Computed values

crystal & method & result \\
\hline
Se for Si in plane 2 (site 1, with 4 Si as neighbours) at a contact of amorphous Ti0.50Si0.50 on Si, sample 23 & r2SCAN (our DFT code, unrelaxed) & energy change on segregation from the bulk -0.831 eV; electron barrier height shift -0.492 eV \\
B substituting for Si in atomic plane 4 of the interface between amorphous Ti0.50(Si,Ge)0.50 and Si0.5Ge0.5 (site 2, coordinated by 3 Ge and 1 Si, sample 2) & r2SCAN (VASP, relaxed) & energy change on segregation from the bulk -0.319 eV; electron barrier height shift 0.561 eV; volume expansion caused by the dopant -14.8 Å^3 \\
S-for-Ge substitution at plane 1, site 3 (1 Ge + 3 Si coordination) in a-Ti0.33(Si,Ge)0.67-on-Si0.5Ge0.5 contact sample 1 & PET-MAD (a learned potential, unrelaxed) & energy change on segregation from the bulk -0.518 eV \\
B-doped a-Ti0.50Si0.50/Si contact (sample 1, dopant on Si site 4 in plane 5, with 4 Si neighbors) & PET-MAD (a learned potential, unrelaxed) & energy change on segregation from the bulk -0.0304 eV \\
Ga for Si in the film (site 7, with 4 Ti, 2 Ge and 2 Si as neighbours) at a contact of amorphous Ti0.33(Si,Ge)0.67 on Si0.5Ge0.5, sample 4 & PET-MAD (a learned potential, unrelaxed) & energy change on segregation from the bulk 0.175 eV \\
Al-for-Ge substitution at plane 5, site 3 (1 Ge + 3 Si coordination) in a-Ti0.33(Si,Ge)0.67-on-Si0.5Ge0.5 contact sample 4 & HSE06 (VASP, unrelaxed) & energy change on segregation from the bulk -0.454 eV; electron barrier height shift 1.14 eV \\
In-doped a-Ti0.50Si0.50/Si contact (sample 2, dopant on Si site 4 in plane 4, with 4 Si neighbors) & PET-MAD (a learned potential, unrelaxed) & energy change on segregation from the bulk -0.3 eV \\
Ga for Si in the film (site 10, with 6 Ti and 2 Si as neighbours) at a contact of amorphous Ti0.50Si0.50 on Si, sample 15 & r2SCAN (our DFT code, on VASP's structure) & energy change on segregation from the bulk -0.44 eV; electron barrier height shift -0.0314 eV \\
tin dopant replacing silicon at film site 4, next to 7 Ti and 3 Si atoms, in sample 3 of an amorphous Ti0.50Si0.50 contact to silicon & HSE06 + spin-orbit coupling & energy change on segregation from the bulk 1.15 eV; electron barrier height shift 0.0194 eV \\
P-for-Ge substitution at plane 3, site 4 (3 Ge + 1 Si coordination) in a-Ti0.50(Si,Ge)0.50-on-Si0.5Ge0.5 contact sample 4 & HSE06 (our DFT code, unrelaxed) & energy change on segregation from the bulk -0.4 eV; electron barrier height shift -0.452 eV \\
Al-doped a-Ti0.50Si0.50/Si contact (wide-cell sample 6, dopant on Si site 1 in plane 2, with 4 Si neighbors) & r2SCAN (VASP, relaxed) & energy change on segregation from the bulk -0.929 eV; electron barrier height shift 0.111 eV; volume expansion caused by the dopant -0.636 Å^3 \\
Sb for Si in plane 1 (site 5, with 1 Ti and 4 Si as neighbours) at a contact of amorphous Ti0.50Si0.50 on Si, wide sample 6 & HSE06 + spin-orbit coupling & energy change on segregation from the bulk -0.589 eV; electron barrier height shift -0.0711 eV \\
Si/amorphous Ti0.50Si0.50 interface (sample 11) with As in place of Si at site 1 of layer 2 (neighboring atoms: 1 Ti and 4 Si) & r2SCAN (VASP, unrelaxed) & energy change on segregation from the bulk -0.375 eV; electron barrier height shift -0.117 eV \\
Sb for Si in plane 4 (site 1, with 1 Ge and 3 Si as neighbours) at a contact of amorphous Ti0.33(Si,Ge)0.67 on Si0.5Ge0.5, sample 4 & PET-MAD (a learned potential, unrelaxed) & energy change on segregation from the bulk -0.0116 eV \\
As for Si in plane 5 (site 1, with 2 Ge and 2 Si as neighbours) at a contact of amorphous Ti0.50(Si,Ge)0.50 on Si0.5Ge0.5, sample 2 & r2SCAN (VASP, relaxed, k points: 4) & energy change on segregation from the bulk -0.312 eV; electron barrier height shift -0.573 eV; volume expansion caused by the dopant 3.02 Å^3 \\
phosphorus dopant replacing silicon at film site 4, next to 5 Ti and 3 Si atoms, in sample 14 of an amorphous Ti0.50Si0.50 contact to silicon & PET-MAD (a learned potential, unrelaxed) & energy change on segregation from the bulk -0.297 eV \\
S for Si in plane 1 (site 7, with 4 Ti and 3 Si as neighbours) at a contact of amorphous Ti0.50Si0.50 on Si, wide sample 1 & HSE06 + spin-orbit coupling & energy change on segregation from the bulk -1.60 eV; electron barrier height shift 0.0124 eV \\
wide sample 9 of the a-Ti0.50(Si,Ge)0.50/Si0.5Ge0.5 contact stack with Se in place of Si in the film (site 29, coordination shell of 7 Ti, 1 Ge and 1 Si) & r2SCAN (VASP, relaxed) & energy change on segregation from the bulk -1.73 eV; electron barrier height shift 0.000349 eV; volume expansion caused by the dopant -0.483 Å^3 \\
C in a void of the film (site 1, with no as neighbours) at a contact of amorphous Ti0.33Si0.67 on Si, sample 4 & r2SCAN (VASP, relaxed, force limit: 0.01) & energy change on segregation from the bulk -0.13 eV; electron barrier height shift -0.0445 eV; volume expansion caused by the dopant 2.54 Å^3 \\
Sn substituting for Si in atomic plane 4 of the interface between amorphous Ti0.33(Si,Ge)0.67 and Si0.5Ge0.5 (site 2, 4 Si nearest neighbours, sample 3) & r2SCAN (VASP, relaxed, force limit: 0.01, spin orbit: False) & energy change on segregation from the bulk 0.103 eV; electron barrier height shift -0.0229 eV; volume expansion caused by the dopant 7.41 Å^3 \\
In substituting for Ge in the amorphous layer at the Ti0.50(Si,Ge)0.50/Si0.5Ge0.5 interface (site 1, coordinated by 2 Ti, 1 Ge and 2 Si, sample 3) & PET-MAD (a learned potential, unrelaxed) & energy change on segregation from the bulk 0.332 eV \\
P-doped a-Co0.50Si0.50/Si contact (sample 3, dopant on Si site 1 in plane 3, with 4 Si neighbors) & PET-MAD (a learned potential, unrelaxed) & energy change on segregation from the bulk -0.269 eV \\
Si/amorphous Mo0.33Si0.67 interface (sample 1) with As in place of Si at site 1 of layer 1 (neighboring atoms: 1 Mo and 4 Si) & r2SCAN (VASP, unrelaxed) & energy change on segregation from the bulk -0.14 eV; electron barrier height shift -0.131 eV \\
Sb for Si in plane 1 (site 2, with 1 Ni and 3 Si as neighbours) at a contact of amorphous Ni0.50Si0.50 on Si, sample 3 & PET-MAD (a learned potential, unrelaxed) & energy change on segregation from the bulk -0.536 eV \\